CaMg9Pt2 (I4_1/amd); r²SCAN; colour parameter L* 89; CIE a* -1; CIE b* 6; C* (CIELAB color) 6
CuP2Sm (I4/mmm); r²SCAN; colour parameter L* 72; CIE a* 4; CIE b* 4; C* (CIELAB color) 6
ClErO4W (C2/m); r²SCAN; CBM effective mass 1.40 mₑ
EuLaTe2 (R-3m); r2SCAN+rVV10; n(Te 5s) per atom summed over filled states 1.6; band center ε_5s − EF of occupied Te states -12.18 eV; n(Te 5p) per atom summed over filled states 4.4; band center ε_5p − EF of occupied Te states -3.86 eV
calcium hexafluorotitanate (Fm-3m); r²SCAN; calcium electric field gradient (Vzz) 0.00 ×10²¹ V/m²; titanium electric field gradient (Vzz) 0.00 ×10²¹ V/m²; fluorine electric field gradient (Vzz) 6.22 ×10²¹ V/m²; electric field gradient asymmetry η at the fluorine nucleus 0.00
BaF2OSe2SrTi2 (I4mm); HSE06; calculated minimum vertical gap between the valence and conduction bands 1.48 eV
HgI4Na2 (Fd-3m); r2SCAN+rVV10 shifted to the HSE06 gap; direct absorption coefficient at 589 nm 0.00 per μm; ideal solar cell efficiency for a 0.5 μm thick absorber with direct absorption only 16.4 %
Cl6LaMgRb (P-31c); r2SCAN+rVV10; ⟨q_Bader⟩(Rb) 0.88 e; ⟨q_Bader⟩(La) 2.13 e; ⟨q_Bader⟩(Mg) 1.74 e; ⟨q_Bader⟩(Cl) -0.79 e
As2CuSn (I-42d); r²SCAN; arsenic electric field gradient (Vzz) -12.8 ×10²¹ V/m²; electric field gradient asymmetry η at the arsenic nucleus 0.61; absolute value of the nuclear quadrupole coupling constant of arsenic 96.6 MHz; highest zero-field quadrupole resonance frequency of the As nuclei 51.2 MHz
HZO (I4_1md); r²SCAN; absolute value of the nuclear quadrupole coupling constant of zirconium 31.8 MHz; highest zero-field quadrupole resonance frequency of the Zr nuclei 9.01 MHz
IrLuSi (Pnma); r²SCAN; compression modulus 168 GPa
Ba2CrO6Y (Fm-3m); r2SCAN+U; compression modulus 150 GPa
AuLa5Pt4 (Immm); r²SCAN; ⟨q_Bader⟩(La) 1.56 e; ⟨q_Bader⟩(Pt) -1.62 e; ⟨q_Bader⟩(Au) -1.33 e
Mg3In (I4/mmm); r²SCAN; G 21.0 GPa; E 54.3 GPa; Poisson's ratio (μ) 0.30; D_calc 3.48 g/cm³; inverse volume compressibility 44.2 GPa; universal anisotropic index 0.03
BPtV (Cmcm); r²SCAN; bare Drude plasma energy 5.09 eV; smallest principal value of unscreened ħω_p 2.93 eV; lowest plasmon frequency 16.63 eV; plasmonic quality factor −ε1/ε2 at 633 nm 0.04; solar absorptivity of the opaque material 36 %; visible light transmittance of a 10 nm film 16 %
GaNb6Sn (Pm-3); r²SCAN; volume per atom 18 Å^3/atom